melt-quenched amorphous InGaZnO4 (quench rate 270 K/ps), O atom (neighbours Ga at 1.81 Å (which has 4 O), In at 2.07 Å (6 O), In at 2.26 Å (6 O)), pristine structure from quench run 1, 1 eV line broadening, absolute energy scale set by the measured peak of ZnO; r2SCAN with a full core hole (remark: not checked against measurements; a learned potential made the glass); peak cross-section of the O K-edge absorption (1st of 3 peaks) 1.04 Mb; peak cross-section of the O K-edge absorption (2nd of 3 peaks) 0.81 Mb; peak cross-section of the O K-edge absorption (3rd of 3 peaks) 0.64 Mb